Calculations on CuZrF6 (space group I4/m) with DFT (r2SCAN) (remark: doubtful: it includes the strain energy of another functional's geometry) yield a ΔH_f of -3.14 eV/atom.
With SevenNet-l3i5 (machine-learned potential), we obtain for Sr3CaMg4O8 (space group Pm) a volume per atom of 13.3 A^3/atom.
With DFT (r2SCAN), we obtain for Ag2CdGeS3Te (space group Pc) (remark: doubtful) an orientationally averaged effective hole mass (harmonic average) of 0.391 mₑ.
With DFT (r2SCAN), we obtain for MgY2Zn2Cd2 (space group P-1) (P-1 order with 43% unlike pairs) a theoretical energy gap of 0.00 eV.
Calculations on PdAu5Cu4 (space group Cmmm) with r2SCAN+rVV10 yield a ΔH_f of -0.09 eV/atom.
Calculations on HfPdAu (space group I4mm) with DFT (r2SCAN) yield a ΔH_f of -0.81 eV/atom.
With DFT (r2SCAN), we obtain for RbCoO6I (space group P312) (remark: doubtful: the run may have ended in a false, metastable or unconverged electronic or spin state) a density of states N(E) averaged over approximately E_F ± 0.2 eV of 0.458 states/eV per atom and a spin polarization near the Fermi level of -100 %.
Calculations on parawollastonite-type CdSiO3 (+2% uniaxial strain along [010]) with DFT (PBEsol) yield a static ε_r of 9.3.
With PET-OMat-S (machine-learned potential), we obtain for HfMoSiC3 (space group P3m1) a lowest zone-center optical phonon frequency (negative if imaginary) of 45.40 1/cm.
Calculations on Ba2BiSb3Se8 (space group Cm) with MS-PBEl yield an orientationally averaged effective hole mass (harmonic average) of 0.586 mₑ.
With DFT (r2SCAN), we obtain for Cd4SnSiO8 (space group P2/m) (at 1.5 GPa) a theoretical energy gap of 1.25 eV.
Calculations on RuCoPtPd (space group Pmmm) with PET-OMat-S (machine-learned potential) (remark: without LO-TO splitting) yield a highest Γ-point phonon frequency of 217 1/cm.
Calculations on TaMoCo5Pt (space group P4/mmm) with r2SCAN+rVV10 yield a ΔH_f of -0.06 eV/atom.
Calculations on Ga7AlN8 (space group Cm) (at 2 GPa) with DFT (PBEsol) yield an average electron effective mass of 0.19 mₑ.
With PET-MAD-S 1.6 (machine-learned potential), we obtain for Zr3TiSb2As2 (space group P-3m1) (P3m1 order with 5% unlike pairs) a volume per atom of 21.7 A^3/atom.
Calculations on Na2CdBr4 (space group Cmmm) with mTASK yield a median optical excitation energy of 11.86 eV.